With DFT-PBEsol, we obtain for Ti2LaNaO6 (P4/mmm) a lattice constant a of 3.851 Å, a lattice constant c of 7.794 Å, a density of 5.080 g/cm³ and a mean distance to the nearest neighbour of 2.077 Å. With DFT-PBEsol, we obtain for TlCsF3 (Fm-3m) (+1.6% (110) biaxial strain) a volume of 21 Å³/atom. With PET-OMat-S (machine-learned potential), we obtain for HfCoO3 (R-3) a bulk modulus of 151 GPa. Calculations on an atomically thin sheet of Sb2Te3 with DFT-HSE06 yield a computed band gap of 1.0 eV.